formula & space group & case & method & remark & result & expt. \\
\hline
HfPo(10-10) surface & P6$_{3}$/mmc & 6.4 Å thick film & r2SCAN+SOC & doubtful: it includes the strain energy of another functional's geometry & surface energy 0.0 J/m2 & - \\
Fe$_{3}$RhCo$_{2}$(1 1 0) surface & P4/mmm & 4.0 Å thick film & PBEsol & - & surface energy 2.4 J/m2 & - \\
CuAl$_{5}$ & P-3m1 & - & rSCAN & - & DOS near E$_{F}$ (about ±0.4 eV) 0.373 states/eV per atom & - \\
PtNi3Al4 & I4/mmm & neutral Al-on-Pt antisite, 32-atom cell, from the pure elements & PET-OMAD-S (machine-learned potential) & - & formation energy E$_{f}$ 2.4 eV & - \\
LiScSi$_{2}$O$_{6}$(0 0 1) surface & C2/c & 5.0 Å thick film & r2SCAN+D3(BJ) & - & surface energy 1.7 J/m2 & - \\
Ca2Ni4AlSi3 & C222 & - & PBEsol & - & DOS near E$_{F}$ (about ±0.4 eV) 0.621 states/eV per atom & - \\
K2NiF4-type potassium tetrafluorocobaltate(II) & - & (0 0 1) surface plane, 13.0 Å thick film & PET-OMat-S (machine-learned potential) & - & surface energy 0.2 J/m2 & - \\
Be$_{2}$Zr(11-20) surface & P6/mmm & 9.5 Å thick film & r2SCAN+D3(BJ) & - & DOS near E$_{F}$ (about ±0.2 eV) 0.915 states/eV per atom & - \\
IrSbP(0 1 0) surface & P2$_{1}$/c & 12.3 Å thick film & r²SCAN & - & IP 5.0 eV & - \\
Ba$_{4}$ZrTa$_{2}$RuO$_{12}$ & R-3m & - & r²SCAN & - & electron band mass 0.95 mₑ & - \\
CrB2 & R-3m & (11-20) surface, 5.8 Å film & MACE-MPA-0 (machine-learned potential) & - & surface energy 2.8 J/m2 & - \\
Ir$_{7}$SbSi$_{10}$ & Cm & close dopant pair & HISS & doubtful: it includes the strain energy of another functional's geometry & pair binding energy (negative = bound) -0.764 eV & - \\
gold(1 0 0) surface & C2/m & 8.9 Å thick film & HSE06 & - & computed energy gap 0.0 eV & bulk Au (phase not stated): band gap = 0 eV (a metal, no gap) \\
V2MoAu & P4/nmm & (101) surface, 9.0 Å film & BEEF-vdW & doubtful: it includes the strain energy of another functional's geometry & surface energy 2.3 J/m2 & - \\
AgAl$_{7}$ & R-3m & - & HSEsol & - & DOS near E$_{F}$ (about ±0.4 eV) 0.312 states/eV per atom & - \\
V$_{2}$CrPd & Ama2 & - & PBEsol & - & avg. distance from V to its 14 NNs 2.739 angstrom & - \\
Hf$_{2}$NbPd$_{9}$ & P4/mmm & neutral vacant hafnium site, 24-atom supercell & HSE06 & - & DOS near E$_{F}$ (about ±0.4 eV) 0.155 states/eV per atom & - \\
γ-Nb4N3 & I4/mmm & - & HSE06 & - & DOS near E$_{F}$ (about ±0.4 eV) 0.305 states/eV per atom & - \\
SrAlGaS$_{4}$ & I222 & - & LDA & - & electron band mass 0.41 mₑ & - \\
MoIrAl & Imma & (001) surface, 11.2 Å film & PBEsol & - & work function φ 5.0 eV & - \\
tin sesquiselenide & Pnma & - & LDA & doubtful: it includes the strain energy of another functional's geometry & E$_{form}$ -0.4 eV atom⁻¹ & - \\
FeNbF$_{6}$ & Fm-3m & neutral vacant iron site, supercell size: 32 atoms, reference: pure elements & r²SCAN & doubtful: the run may have ended in a false, metastable or unconverged electronic or spin state & formation energy E$_{f}$ -0.6 eV & - \\
Zr$_{3}$TaTe$_{8}$ & R-3m & freestanding sheet, number of layers: 2 & rVV10 & doubtful & DOS near E$_{F}$ (about ±0.2 eV) 0.412 states/eV per atom & - \\
CdSnSeTe & R3m & sheet, 4 layers & r2SCAN+rVV10 & doubtful & work function φ 4.5 eV & - \\
HfSi$_{2}$O$_{6}$ & C2/c & neutral vacant oxygen site (site 1 of 3), 36-atom supercell & DSH+SOC & - & computed max. energy gap near E$_{F}$ 6.359 eV; computed energy of the lowest unoccupied state relative to the highest occupied state 6.359 eV & - \\
PdCu$_{5}$Zn$_{6}$(0 1 0) surface & Cmmm & 5.7 Å thick film & HSE06 & - & DOS near E$_{F}$ (about ±0.2 eV) 0.277 states/eV per atom & - \\
K$_{6}$Fe$_{2}$O$_{5}$ & Cm & neutral vacant potassium site (4-fold site), 26-atom supercell & HSE06 & - & computed max. energy gap near E$_{F}$ 1.570 eV; computed energy of the lowest unoccupied state relative to the highest occupied state 1.570 eV; net magnetic moment of the simulation cell (spin only) 1 Bohr magnetons; largest local spin magnetic moment μ$_{spin}$ 3.436 Bohr magnetons & - \\
MgZrRhIn & F-43m & tantalum at the zirconium position, on 1 of 16 sublattice sites & BLYP & - & computed max. energy gap near E$_{F}$ 0.361 eV; computed energy of the lowest unoccupied state relative to the highest occupied state 0.000 eV & - \\
Ta3S5 & P1 & - & PBEsol & - & K$_{0}$ 98 GPa & - \\
D022 tantalum trialuminide & I4/mmm & gold at the tantalum position, on 1 of 9 sublattice sites & OFR2 & - & DOS near E$_{F}$ (about ±0.4 eV) 0.225 states/eV per atom & - \\
SrCu$_{2}$AsSb & P4/nmm & - & PBEsol+D3 & - & DOS near E$_{F}$ (about ±0.4 eV) 0.352 states/eV per atom & - \\
In3GaAl2N6 & R3 & neutral In vacancy, 24-atom cell & HISS & - & computed max. energy gap near E$_{F}$ 1.252 eV; computed energy of the lowest unoccupied state relative to the highest occupied state 1.252 eV; net magnetic moment of the simulation cell (spin only) 3 Bohr magnetons; largest local spin magnetic moment μ$_{spin}$ 0.725 Bohr magnetons & - \\